Simulation summary

(110) cubic NbC surface, 11.0 Å thick film | GGA-PBEsol | surface energy γ 3.38 J/m² [measured: NbC (Fm-3m): mean surface energy = 2.35 J/m²]
(100) Cu6Ni surface (C2/m), 4.2 Å thick film | MS2 (remark: doubtful: it includes the strain energy of another functional's geometry) | surface energy γ 1.93 J/m²
(111) beta-Co surface, 15.9 Å thick film | EAM (force field) | surface energy γ 2.33 J/m² [measured: Co (Fm-3m): mean surface energy = 2.282 J/m² (high temperature, near melting point)]
(11-20) Ga2NP surface (P3m1), 5.3 Å thick film | PW91 (remark: doubtful: it includes the strain energy of another functional's geometry) | surface energy γ 0.57 J/m²